Computed values

Compound & Case & Theory & Remark & Polar displacement of the metal atoms along the armchair direction at s = 0.2 Å [Å] & Polar displacement of the metal atoms along the armchair direction at s = 0.41 Å [Å] & Polar displacement of the metal atoms along the armchair direction at s = 0.64 Å [Å] & Polar displacement of the metal atoms along the armchair direction at s = 1.02 Å [Å] & Polar displacement of the metal atoms along the armchair direction at s = 1.35 Å [Å] \\
\hline
single GeS sheet adopting the SnS crystal structure & at -2% strain along the armchair axis with the other axis held, uniform polarization reversal at fixed lattice, s is the path length over all atoms & r2SCAN+rVV10 & not checked against measurements & 0.55 & 0.40 & 0.23 & 0.02 & 0.00 \\